| crystal | theory | remark | segregation energy relative to the most stable site in bulk Mo (negative = favourable) [eV] |
|---|---|---|---|
| Ti diffusion along the Σ11 (113)[1-10] symmetric tilt grain boundary in bcc Mo | RPBE | the same calculation in r2SCAN missed its lab check | -0.27 |